[vdW-DF3-opt2] TaZrSTe₃ in P3m1, No. 156: ΔHf = -0.75 eV per atom
[r²SCAN] Li₃MgGa₄ in P-4m2, No. 115: ΔHf = -0.23 eV per atom
[MS1] HfCoCu₄ in F-43m, No. 216 (remark: doubtful: it includes the strain energy of another functional's geometry): ΔHf = -0.17 eV per atom
[LDA] AlSc6InN8 in C2/m (remark: doubtful: it includes the strain energy of another functional's geometry): ΔHf = -1.87 eV per atom
[GGA-PBEsol] Mn₄NiCu₅ in P3m1, No. 156 (remark: not the ground state; doubtful): ΔHf = 0.12 eV per atom
[GGA-PBEsol] Pb₂MgSnSe₂S₂ in Pm, No. 6: ΔHf = -0.68 eV per atom
[TPSS] Bi₂Ta₂O₇ in Fd-3m, No. 227 (remark: doubtful: it includes the strain energy of another functional's geometry): ΔHf = -2.01 eV per atom
[GGA-PBEsol] Cr₄AgHgSe₈ in F-43m, No. 216: ΔHf = -0.40 eV per atom
[r²SCAN] CoPS in P213: ΔHf = -0.61 eV per atom
[HSE] Ga₂AlAs₂P in P3m1, No. 156: ΔHf = -0.53 eV per atom
[MS-B86bl] VNi in R-3m, No. 166 (remark: doubtful: it includes the strain energy of another functional's geometry): ΔHf = 0.00 eV per atom
[r²SCAN] CaZn in Pnma, No. 62: ΔHf = -0.25 eV per atom
[SevenNet-0 (machine-learned potential)] CuOF in C2/m, No. 12 (remark: doubtful: it includes the strain energy of another functional's geometry): ΔHf = -0.74 eV per atom
[vdW-DF-cx] GeSi₅ in Fmm2, No. 42 (remark: doubtful: it includes the strain energy of another functional's geometry): ΔHf = 0.13 eV per atom
[HSE] LaPt₂Zn₂ in I4/mmm, No. 139: ΔHf = -0.93 eV per atom
[GGA-PBEsol] RuCrSb₂ in Pmc2₁, No. 26: ΔHf = 0.00 eV per atom
[SOGGA] HgIn₄Sb₄Se in R3m, No. 160: ΔHf = -0.06 eV per atom
[SevenNet-l3i5 (machine-learned potential)] V₁₁Mo in Immm, No. 71: ΔHf = -0.03 eV per atom
[HSE] SrTaSb₂ in R-3m, No. 166 (remark: doubtful: it includes the strain energy of another functional's geometry): ΔHf = -0.39 eV per atom
[MS2] Hf₆SiGe₅ in C2, No. 5 (remark: doubtful: it includes the strain energy of another functional's geometry): ΔHf = -0.71 eV per atom
[GGA-PBEsol] Os₉O₁₀ in P-1, No. 2: ΔHf = -0.23 eV per atom
[rVV10] ReB3 in R-3m (remark: doubtful: it includes the strain energy of another functional's geometry): ΔHf = -0.06 eV per atom
[PET-MAD-S 1.6 (machine-learned potential)] cubic mercury(II) telluride in F-43m, No. 216: ΔHf = -0.21 eV per atom; vs measured: formation enthalpy = -7.6 kcal/mol (298 K)
[r²SCAN] Cd₃SnTe₃S in Cm, No. 8: ΔHf = -0.44 eV per atom